r²SCAN+rVV10 on rescaled rev-vdW-DF2 geometries gives one chlorine atom incorporated on the ruthenium sublattice of RuAl at 4.2 Å below the Al/Ru-terminated (110) face (remark: the same calculation in rev-vdW-DF2 missed its lab check on pure metals; the slab may have a lower magnetic state) a Cl_Ru defect formation energy with chemical potentials fixed by gas-phase HCl minus ½ H2 for Cl and the elemental solid for Ru of 3.56 eV.
ωB97M-V/SMD//B3LYP-D4 predicts that the aqueous cleavage of the Ge-H bond of Ge(SiH3)2(OH)-H (a cluster model of SiGe) by OH⁻ (3 further explicit waters, etchant at 1 mol/L, a second alternative to the lowest path found, direct path with no adduct) (remark: this method missed its lab check; ωB97M-V's barriers for Ge and SiGe are far above those from measured etch rates) has a free energy of activation ΔG_act (25 °C, max. rise from reactants or any prior minimum) of 107.5 kJ mol⁻¹.
ωB97M-V//ωB97X-D3(BJ) predicts that gaseous SiMe2(NH2) (name: amidodimethylsilicon) (remark: not checked against measurements) has an ionisation energy (vertical) of 6.68 eV, an IP_ad of 5.54 eV, a vertical first electron affinity of 0.15 eV, an electron affinity (adiabatic) of 0.83 eV and an E(neutral) − E(anion) at the anion's equilibrium geometry of 1.54 eV.
PBE0-D3(BJ)//ωB97X-D3(BJ) gives the gas-phase dissociative electron attachment e⁻ + InMeEt → InEt + CH3⁻ (remark: not checked against measurements) an Eth (thermochemical, 0 K) of 1.25 eV.